Calculated properties

r2SCAN run on amorphous InGaZnO4, O atom (neighbours Ga at 1.84 Å (which has 3 O), In at 2.06 Å (5 O), In at 2.11 Å (6 O); 2.64 Å from the defect) at an O vacancy (charge +1; the missing O was bonded to 1 In, 2 Ga and 1 Zn; nearest metals Ga at 1.8 Å, Zn at 2.1 Å, In at 2.3 Å, Ga at 2.3 Å and Ga at 3.4 Å) (remark: a learned potential made the glass; it may ionize in a larger cell; this form is never the stable one in HSE06) finished: s-like net spin within the atom's PAW radius = 0.005 electrons, p component of the local spin magnetization in the PAW sphere = 0.042 electrons